Calculated properties

With PET-MAD-S 1.6+D3(BJ) (machine-learned potential), we obtain for a substitutional Ga impurity at the Sn site (GaSn) (site 1 of 2) in triclinic ZrSnS4 [P1, #1] (site fraction 1/4) a substitution energy E_sub of 0.86 eV. Calculations on Ba4SO3 [P-43m] with MACE-MPA-0 (machine-learned potential) yield an ω_max(Γ) of the simulation cell of 341.2 cm⁻¹ and a mixing energy relative to BaO and BaS in the F-43m structure of 46.95 meV/atom. With DFT-r2SCAN, we obtain for a substitutional Sn impurity at the vanadium site (Sn_V) in rutile vanadium dioxide [P42/mnm, #136] (site fraction 1/8) a substitution energy E_sub of 2.78 eV. Calculations on tetragonal SrPd2InSi [P4/nmm, #129] with LAK yield a density of states within about 0.4 eV of the Fermi energy of 0.509 states/eV per atom. With HSE12s, we obtain for ZrTiNbN3 [C2/c] a calculated E_gap of 0.00 eV. Calculations on the (11-20) facet of trigonal Zr2Pd3NiAl2 [P3m1, #156] (10.5 Å thin film) with DFT-HSE06 yield a vacuum work function of 4.26 eV. With DFT (LDA), we obtain for the (110) facet of tetragonal VW2GeSi5 [I4mm, #107] (4.5 Å thin film) a density of states within about 0.2 eV of the Fermi energy of 0.634 states/eV per atom. With MACE-MPA-0 (machine-learned potential), we obtain for a neutral Cr-on-Mn antisite defect (CrMn) in rhombohedral Mn2Cr3GaS8 [R-3m, #166] (28-atom supercell, elemental reference states) a formation energy E_f of 0.44 eV. With GAM, we obtain for SbAsSe [C2/m] a calculated E_gap of 0.00 eV. With DFT-HSE06, we obtain for a substitutional Zr impurity at the Y site (ZrY) in tetragonal Y2PtCu4Ga3 [P-4m2, #115] (site fraction 1/8) a substitution energy E_sub of 0.84 eV. Calculations on the (100) facet of tetragonal Pd8Au [I4/mmm, #139] (4.1 Å thin film) with HSEsol (remark: doubtful: it includes the strain energy of another functional's geometry) yield a specific surface energy of 1.79 J/m². With EAM (force field), we obtain for the (11-20) facet of rhombohedral Co2Pt2Ni3 [R3m, #160] (5.2 Å thin film) a specific surface energy of 2.40 J/m². Calculations on a neutral P-on-As antisite defect (PAs) (next to 4 Nb and 2 Ta) in monoclinic Ta2Nb4As3P3 [C2, #5] (36-atom supercell, elemental reference states) with DFT-HSE06 (remark: doubtful: it includes the strain energy of another functional's geometry) yield a formation energy E_f of -0.58 eV. With DFT-PBEsol, we obtain for a substitutional Co impurity at the Ir site (CoIr) in tetragonal ordered FeIr2Ga0.5Al0.5 [P4/mmm, #123] (site fraction 1/16) an a of 4.215 Å, a unit-cell edge length c of 5.964 Å, an average bond length at the dopant site (8 nearest neighbors) of 2.527 Å and a relative change in mean atomic volume of -0.878 %. With DFT-HSE06, we obtain for a (100) film of Au4Cu5Zn (about 13 Å thick (on the ordered crystal's own axes)) a calculated E_gap of 0.00 eV. With optB88-vdW, we obtain for a substitutional F impurity at the O site (FO) (site 1 of 3) in orthorhombic lithium manganate(V) [Pmn21, #31] (doped with 12.5% fluorine) a total magnetization of the cell of 5 Bohr magnetons and a maximum local spin moment of 2.532 Bohr magnetons. Calculations on the (100) facet of triclinic NaBH3 [P-1, #2] (14.3 Å thin film) with DFT (LDA) (remark: doubtful: a missing or small moment may come from starting with too little spin, or none) yield a vacuum work function of 4.27 eV. With DFT-r2SCAN, we obtain for Zn2YIn3Ge2N8 [C2] a median optical transition energy E_med of 6.229 eV and a mixing energy relative to ZnY2GeN4 and ZnIn2GeN4 in the I-42m structure of -4.415 meV/atom. Calculations on the (010) facet of monoclinic Sr3Au4Al2 [C2/m, #12] (6.9 Å thin film) with PET-OMAD-S (machine-learned potential) yield a specific surface energy of 0.82 J/m². With DFT-r2SCAN, we obtain for the (010) facet of monoclinic AuTe2Cl [Cm, #8] (4.0 Å thin film) a mean nearest-neighbor separation of 2.517 Å, a vertical distance between the film's topmost and bottommost nuclei of 4.303 Å and a min. internuclear distance of 2.319 Å. Calculations on orthorhombic ordered BaSe0.75Te0.25 [Pmmm, #47] with DFT (LDA) yield a calculated E_gap of 1.89 eV. With DFT-r2SCAN, we obtain for a (001)-oriented film of Hf2Sn (thickness ≈ 14 Å) a vacuum work function of 3.91 eV. With DFT-r2SCAN, we obtain for a neutral Ca vacancy (VCa) (5-fold site) in hexagonal Ca5P3H [P63/mcm, #193] (36-atom supercell, elemental reference states) a formation energy E_f of 3.95 eV. With HSE06+D3, we obtain for monoclinic Hf2SnSe6 [C2/m, #12] a calculated E_gap of 0.94 eV.